O6Pb2RuTi [P4/mmm, tetragonal] by TPSS -> density of states N(E) averaged over approximately EF ± 0.2 eV 0.281 states/eV per atom, DOS spin polarization near EF 13.61 %, largest atomic spin magnetic moment 0.966 Bohr magnetons
AuGaSTe [Fmmm, orthorhombic] by optB88-vdW -> density of states N(E) averaged over approximately EF ± 0.2 eV 0.715 states/eV per atom
CMoPbSn [Pmm2, orthorhombic] by DFT (PBE) -> density of states N(E) averaged over approximately EF ± 0.2 eV 0.641 states/eV per atom, mean magnitude of the group velocity on the Fermi surface 3.512 10⁵ m/s
Sn3Y [Pm-3m, cubic] by DFT (PBEsol) (remark: doubtful) -> density of states N(E) averaged over approximately EF ± 0.2 eV 0.482 states/eV per atom, mean magnitude of the group velocity on the Fermi surface 7.230 10⁵ m/s
Ba2NbO6Zr [P4/mmm, tetragonal] by revPBE -> density of states N(E) averaged over approximately EF ± 0.2 eV 0.240 states/eV per atom
O6SW [P4/mmm, tetragonal] by DFT (PBE) -> density of states N(E) averaged over approximately EF ± 0.2 eV 0.524 states/eV per atom
GeSi [P6_3/mmc, hexagonal] by LAK -> density of states N(E) averaged over approximately EF ± 0.2 eV 0.332 states/eV per atom
CGeSi2 [Cm, monoclinic] by DFT-LDA -> density of states N(E) averaged over approximately EF ± 0.2 eV 0.394 states/eV per atom